Calculated properties

When Ca2WSeO8 (I-4) is calculated with PET-OMAD-S (machine-learned potential), the polycrystalline transverse sound velocity is 2.665 km/s and the Debye characteristic temperature from elastic data is 381.9 K.